Task: estimate the PBE+D3(BJ) result for a sheet of WSSe in Imm2 (2 layers).
Answer: mean NN distance 2.449 Å, z_max − z_min of the atomic positions 9.723 Å and mean interlayer spacing ⟨d⟩ 6.282 Å

Q: What does PBEsol give for the (001) surface of AlPO4 in P21 (13.4 Å film)?
A: The mean NN distance is 1.571 Å, the slab thickness d between the centres of the outermost atoms is 10.06 Å and the minimum nearest-neighbour distance is 1.495 Å.

Task: estimate the PBE result for the (101̄0) surface of δ-AuSn (15.3 Å thick film).
Answer: mean NN distance 2.840 Å, slab thickness d between the centres of the outermost atoms 13.52 Å and minimum nearest-neighbour distance 2.803 Å

Q: What does PBEsol give for the (112̄0) surface of Ti₂CoCuSb₂ in R3m (8.4 Å thick film)?
A: The mean NN distance is 2.464 Å, the slab thickness d between the centres of the outermost atoms is 6.691 Å and the minimum nearest-neighbour distance is 2.291 Å.